DFT results

Crystal, Case, Functional, Remark, "Energy of the initial state relative to the neutral dangling bond alone, H2 in the gas and an electron at the conduction edge of Ge [eV]"
a Ge dangling bond (backed by two Ge and one O) near the interface of HfO2 on Ge(001), "0.4 Å into the Ge from interface 2, the lower (001) face of Ge against HfO2, total charge -1, reaction: Ge-H + H in a bond of the channel → bare Ge + H2", DFT-r2SCAN, one path at one site in one model; the bonds that change differ from those named; may include a change elsewhere in the stack; an end point may not be fully relaxed; the path dips below its start; the reactants have a lower arrangement; not checked against measurements, 0.72